Computed values

Cd2SeTe (R3m), -1.2% biaxial strain in the (0001) plane
functional: PET-OMat-S+D3(BJ) (machine-learned potential)
strain energy per atom: 1.967 meV/atom
mean biaxial stress (tension positive): -0.842 GPa

CdAl2Se2Te2 (C2), +3% biaxial strain in the (001) plane
functional: SevenNet-0 (machine-learned potential)
strain energy per atom: 8.846 meV/atom
mean biaxial stress (tension positive): 1.515 GPa

zinc-blende CdS, under uniaxial strain of -1% in the [111] direction
functional: Stillinger-Weber (force field)
strain energy per atom: 0.869 meV/atom
uniaxial normal stress (compression negative): -1.121 GPa

GaAl3P2As2 (Pm), +1% biaxial strain in the (001) plane
functional: PET-OMat-S (machine-learned potential)
strain energy per atom: 2.106 meV/atom
mean biaxial stress (tension positive): 1.510 GPa

Pd3Cu (Cmmm), (001) biaxial strain, ε = +1.6%
functional: PBEsol
remark: doubtful
strain energy per atom: 6.666 meV/atom

wurtzite InSb, (11-20) biaxial strain, ε = +3%
functional: PET-OMat-S (machine-learned potential)
strain energy per atom: 13.94 meV/atom
mean biaxial stress (tension positive): 1.926 GPa

BeGeS3 (R3m), (0001) biaxial strain, ε = -1.6%
functional: PBE+D3(BJ)
strain energy per atom: 7.815 meV/atom
mean biaxial stress (tension positive): -4.225 GPa

ilmenite-type LiAsO3 (R-3), (0001) biaxial strain, ε = -0.8%
functional: PBEsol
strain energy per atom: 1.858 meV/atom
mean biaxial stress (tension positive): -3.380 GPa

ordered Hf0.5Zr0.5SiO4 (I-4m2), (001) biaxial strain, ε = +0.8%
functional: PET-MAD-S 1.6 (machine-learned potential)
strain energy per atom: 1.729 meV/atom
mean biaxial stress (tension positive): 3.103 GPa

BaCaTi2O6 (P4/mmm), +1.6% uniaxial strain along [110]
functional: rigid-ion Morse (force field)
strain energy per atom: 2.401 meV/atom
uniaxial normal stress (compression negative): 3.939 GPa

K2Hf2O5 (Pnna), (001) biaxial strain, ε = -1.5%
functional: PBEsol
strain energy per atom: 4.907 meV/atom
mean biaxial stress (tension positive): -3.391 GPa

ordered In0.25Ga0.75Sb (P-43m), (111) biaxial strain, ε = -1.5%
functional: PBE
strain energy per atom: 4.760 meV/atom
mean biaxial stress (tension positive): -1.528 GPa

Co2SSb2O (Pm), (010) biaxial strain, ε = -0.75%
functional: PBE
strain energy per atom: 1.181 meV/atom
mean biaxial stress (tension positive): -1.552 GPa

CdTe, under uniaxial strain of +1% in the [111] direction
functional: PBEsol
strain energy per atom: 0.457 meV/atom
uniaxial normal stress (compression negative): 0.519 GPa

Zr3O (P6322), (10-10) biaxial strain, ε = +0.5%
functional: MACE-MPA-0 (machine-learned potential)
strain energy per atom: 0.627 meV/atom
mean biaxial stress (tension positive): 1.091 GPa

NaAgO (F-43m), (001) biaxial strain, ε = +1%
functional: PET-MAD-S 1.6 (machine-learned potential)
strain energy per atom: 1.357 meV/atom
mean biaxial stress (tension positive): 1.477 GPa